Cl occupying the oxygen site in underdense a-InGaZnO4 (ρ = 5.53 g cm⁻³), in place of an O atom that had two Ga neighbors at 1.81 and 1.90 Å and one In neighbor at 2.14 Å | r²SCAN (remark: a learned potential made the glass; not checked against measurements; one site in one model; the ion has left its site, so it's more like an interstitial near a neutral vacancy) | (+/-) transition level below the conduction band: -0.68 eV